DFT results

an O vacancy with 2 N in place of 2 O beside it near the interface of amorphous HfO$_{2}$ on amorphous In$_{2}$O$_{3}$ (2.0 Å into the amorphous HfO2 from interface 1) was studied in DFT-HSE06 (remark: one site in one model; the defect moves or rebonds away from this site; a nearby site is lower; a lower state of another sort isn't counted; an unsure charge correction; this method missed its lab check), where its E(+6/+2) − E$_{V}$, with E$_{V}$ of amorphous In$_{2}$O$_{3}$ equals 1.96 eV.